Computed values

With r²SCAN, we obtain for a near-interface H_i at the GaN(0001)/Al₂O₃ interface (1.3 Å into the GaN from interface 1, the Ga face, (0001), of GaN against Al2O3, bonded to 1 N at charge +1, bonded to 1 Ga at charge -1, Fermi level at the VBM of GaN, against H2 molecules) (remark: one site in one model; the H stays a proton, with its electrons on the stack's own atoms; not checked against measurements) a ΔE_f, charge state 0 of 2.09 eV. Calculations on V₂Ta Laves phase (Fd3̄m) (after r2SCAN structural relaxation) with r²SCAN yield a v_F (Fermi-surface average) of 2.06 ×10⁵ m/s. With r²SCAN+rVV10, we obtain for P on Se's site in free-standing monolayer 2H-MoSe2 (remark: not checked against measurements) a formation energy when neutral (from black P and solid Se) of 1.52 eV. With r²SCAN+rVV10, we obtain for the band of the antisymmetric Mo-O stretch of O bonded to Mo (mixed with the bend of OH bonded to Ge; one mode per cell) at the reacting site after the step O-H* + MoO2Cl2 → O-MoO2Cl* + HCl on Ge(100)-2×1 saturated with one OH and one H per dimer (OH groups aligned on one side of the row) (1.3 nm² supercell) (remark: not checked against measurements; this method's intensities are noisy on Si and Ge, and weak ones by twofold or more; the product may have lower forms) an infrared intensity I_⊥ (per cell, field perpendicular to the surface plane) of 120 km/mol. Calculations on the etch step (*Si)2(*SiCl)CCl + HCl(g) → (*Si)(*SiCl)CHCl + *SiCl (HCl breaking the C-Si back bond; C in place of the reacting Si atom) on Si(100)(2×1) with two Cl atoms per dimer (one on each Si) (1.18 nm² supercell) with HSE06-D3(BJ)//r²SCAN+rVV10 (remark: its k-points omit Γ, so the gap may be too wide) yield a computed thin-slab bandgap (before the etch step, surface states included) of 1.91 eV, a vacuum-referenced highest occupied eigenvalue of the slab prior to the step of -6.53 eV, a lowest unoccupied level of the slab relative to the vacuum level before reaction of -4.62 eV, a computed electronic gap of the thin slab model at the TS geometry, counting surface states of 1.86 eV and a computed bandgap of the thin slab with surface states in the adsorbed-product configuration of 2.04 eV. With B3LYP-D4/C-PCM, we obtain for the transition state in the aqueous cleavage of the Si-O bond of Si(CH3)3-OSi(OH)3 (a cluster model of a silylated oxide or low-k film) by HCl (3 further explicit waters, etchant at 1 mol/L, its parts already together, direct path with no adduct; at this point: Si-Cl forms, Si-O breaks and H transfer) a distance between the central Si and the leaving O of 1.920 angstrom, an imag. freq. (abs. value) of 110 1/cm, a Si···Cl distance for the bond being formed of 2.813 angstrom and a ∠(forming bond, bond to LG) of 179 deg. Calculations on the reaction Si-O + H2O → Si-OH + H-O of one molecule with one Si-O bond in amorphous Si₃₆O₇₅H₆ cell representing SiO₂ with one OH per six silicon atoms (in the pre-reactive complex for attack at Si in 4-fold O coordination, at a typical 1.62 Å bond to a leaving O that links 2 Si at an angle of 131°) with r²SCAN+rVV10 (remark: the glass is a bond-switching model) yield a distance of the departing oxygen atom from the attacked silicon atom of 1.61 angstrom, a Si–O distance (attacked atom to the molecule's O) of 5.18 angstrom, a separation between the incoming molecule's O and the transferred H of 0.97 angstrom and a leaving O–transferred H separation of 4.98 angstrom. Calculations on wurtzite GaN with Sc on 8.33% of the cation sites ((0001) film at +3% biaxial strain, one quasi-random Ga44Sc4N48 cell, lowest unconstrained path found for polarization reversal in 48 formula units) with r²SCAN+rVV10 yield a volume per cation at the transition state of 24.30 Å³, a saddle-point c/a ratio of 1.559 and a computed energy band gap (at the transition state) of 2.0 eV. Calculations on TiO₂ anatase (-0.5% biaxially strained (100) film, Imma structure) with r²SCAN+rVV10 (remark: not checked against measurements) yield an oxygen character of the valence-band-edge states of 0.97 and a relative contribution of Ti orbitals to the CB edge of 0.98. Calculations on a free-standing (111) film of 5 cation layers cut from polar orthorhombic (Pca21) ZrO2 (polar axis c, with 6 H2O taken up on each face per 46 Å² cell) with one-shot HSE06 on r²SCAN+rVV10 orbitals and geometries (remark: this method missed its lab check; some molecules are loosely bound and turn easily; sensitive to the arrangement of H; the k-mesh can miss a band edge) yield an ionization energy from the bulk VBM at the positive polar surface of 5.82 eV and an ionization energy from the bulk VBM at the negative polar surface of 8.57 eV. Calculations on the reaction N2H4* → 2 NH2* on Ru(0001) precovered with 2.5 acac per nm² (1.59 nm² cell, acac: acetylacetonate) with RPBE//rev-vdW-DF2 (remark: any barrier to entering the layer is left out) yield an E_TS relative to the gas-phase reactant of -0.40 eV. Calculations on CH₂/RuAl(110), clean surface (molecular adsorption, coverage 1.00 nm⁻²) with r²SCAN+rVV10 yield an E_def(surface) of 0.11 eV, an adsorbate deformation energy of 0.39 eV, an adsorbate-surface interaction energy relative to the deformed fragments of -4.88 eV, a nonlocal dispersion contribution to the adsorption energy of -0.15 eV, a ΔZPVE upon adsorption of 0.16 eV and a maximum harmonic frequency of the adsorbate of 3002 1/cm. Calculations on the reaction Ru(tmm)(CO)3 → Ru(tmm)(CO)2* + CO* (Ru(tmm)(CO)3 = tricarbonyl(trimethylenemethane)ruthenium) at a full inhibitor layer of butanal (bound by butanal → C4H7O* + ½ H2; 5.9 per nm²), less one molecule per cell, on clean Mo(110) surface (1.54 nm² supercell, gas pressure 10 Pa) with transition-state theory on rev-vdW-DF2//r²SCAN+rVV10 (remark: not checked against measurements; a spectator ligand has slipped on or left its metal; from a constrained structure, not a true saddle; the inhibitors move aside, over an unknown barrier; the top may be a constrained point on the way into the layer; with estimated vibrations) yield a log10 of net reaction events per site per second at 150 °C, disregarding competing reactions of -25.0, a log10 of net reaction events per site per second at 250 °C, disregarding competing reactions of -20.8 and a log10 of net reaction events per site per second at 350 °C, disregarding competing reactions of -18.1. With PBEsol ΔSCF on r²SCAN+rVV10 geometries, we obtain for a surface P atom (bonded to 3 In, and to Hf of the adsorbate; 0.3 Å below the adsorbate-free surface's top heavy atom) beside the adsorbed product of the step Hf(NMe2)4 → Hf(NMe2)3* + NMe2* on bare InP (110) substrate (at a coverage of 0.68/nm²) (remark: its lab check passed, but had no case like this; the product may have lower forms) a P 2p3/2 core ionization energy (relative to the vacuum level of the surface with no adsorbate, calibrated using one experimental peak) of 133.51 eV and a P 2p3/2 relative binding energy (substrate line set to zero) of 0.01 eV. Calculations on the reaction H* + H* → H2(g) (recombinative desorption) at two bonded surface atoms (Ga-H and As-H) on otherwise unpassivated Al₀.₅Ga₀.₅As(110) surface (surface cell area 1.36 nm²) with transition-state theory on HSE06-D3(BJ)//r²SCAN+rVV10 (remark: r2SCAN+rVV10 missed its lab check on barriers; a higher saddle may lie on the way; one random arrangement of the alloy) yield a common logarithm of the reaction rate constant over the barrier (s⁻¹) at T = 400 °C of 2.8, a common logarithm of the reaction rate constant over the barrier (s⁻¹) at T = 550 °C of 4.7 and a common logarithm of the reaction rate constant over the barrier (s⁻¹) at T = 700 °C of 6.0. Calculations on Pd2Zn (Pnma) (r2SCAN structure, axes b < a < c) with HSE06 yield a Sharvin conductance per unit area through the (111) plane of 0.415 ×10¹⁵ S/m². With HISS, we obtain for a C dangling bond (backed by three Si, a C adatom over a second-layer C) with N in place of the C near the interface of SiO2 on the polar faces of 4H-SiC (0.4 Å into the amorphous SiO2 from interface 1, the Si face, (0001), of 4H-SiC against SiO2) (remark: one site in one model; includes a wider rearrangement of the stack; not checked against measurements) a passivation reaction energy (negative if exothermic) exchanging atoms with N2 molecules and graphite (Fermi level at mid-gap of 4H-SiC) of -0.39 eV. With PBEsol ΔSCF on r²SCAN+rVV10 geometries, we obtain for a Hf atom (in C6H18HfN3; bonded to 3 N, and to 2 O of the surface) of the adsorbed product of the step Hf(NMe2)4 → Hf(NMe2)3* + NMe2* on bare hexagonal La2O3(0001) (coverage 0.83 per nm²) (remark: its lab check passed, but had no case like this; its calibration, in a metal, may not carry over; the product may have lower forms; a little less sure, as it converged slowly; less sure for a transition metal in a compound) a Hf 4f7/2 core ionization energy (relative to the vacuum level of the surface with no adsorbate, calibrated using one experimental peak) of 18.97 eV. Calculations on a Lu-on-Si antisite in LuSi (lutetium monosilicide) (Cmcm) with PBEsol + defect scattering theory (remark: not checked against measurements) yield an isotropic average of the dilute-limit defect resistivity per at.% of 85.8 μΩ cm per at.%. With r²SCAN-D4//PBE0-D3(BJ), we obtain for the gas-phase reaction [ZnH(OEt)]2 → 2 ZnH(OEt) (remark: not checked against measurements) an enthalpy change of dissociation at 298 K of 163.7 kJ/mol. With PBE0-D3(BJ), we obtain for the gas-phase reaction La(tBu)3 → LaH(tBu)2 + Me2C=CH2 (remark: not checked against measurements; the saddle lies below the separated products) a H_TS − H_reactants at 298 K, single step of 54.3 kJ/mol and a single-step entropy of the transition state relative to the reactants at 298 K and 1 bar of -11 J/(mol K). Calculations on an O atom (neighbours Zn at 1.90 Å (which has 4 O), Zn at 1.92 Å (4 O), Zn at 2.01 Å (4 O), In at 2.36 Å (6 O); H at 2.27 Å; 2.27 Å from the defect) at interstitial H (charge -1; as H on metal; nearest metals Zn at 1.6 Å, Zn at 1.7 Å, In at 2.7 Å, Zn at 2.7 Å and In at 2.8 Å) in a-In-Zn-O (cation ratio In:Zn = 1:3) with HSE06 ΔSCF on r²SCAN geometries (remark: not checked against measurements; a learned potential made the glass; usually not the lowest form at this charge; without the cell's charged background, about 0.2 eV higher per unit of positive charge) yield an O 1s core-level shift (CLS) from the mean O binding energy in the pristine film of -0.23 eV. With HSE06, we obtain for (O₂)_i in low-density a-InGaZnO₄ (ρ = 4.75 g cm⁻³) (site by a void, relaxed structure for q = 0: triplet O₂, r(O–Zn) = 2.49 Å at one end, no O–metal bond at the other) (remark: a learned potential made the glass; not checked against measurements, and a related check on crystals missed; one site in one model) a (0/2-) transition level below the conduction band of 0.18 eV, a (0/-) acceptor level below the conduction band of 0.58 eV and a (-/2-) double acceptor level below the conduction band of -0.23 eV. With optB88-vdW//rev-vdW-DF2, we obtain for a layer of adsorbed CO on N-terminated ε-TaN(101̄1) (1.12 nm² surface supercell) (remark: not checked against measurements) a mean adsorption energy per adsorbate at 0.9 per nm² (negative values mean binding) of -1.94 eV, a mean adsorption energy per adsorbate at 3.6 per nm² (negative values mean binding) of -1.83 eV, a mean adsorption energy per adsorbate at 5.4 per nm² (negative values mean binding) of -1.61 eV, a mean adsorption energy per adsorbate at 7.1 per nm² (negative values mean binding) of -1.47 eV, a mean adsorption energy per adsorbate at 8.9 per nm² (negative values mean binding) of -1.32 eV and a mean adsorption energy per adsorbate at 10.7 per nm² (negative values mean binding) of -1.19 eV.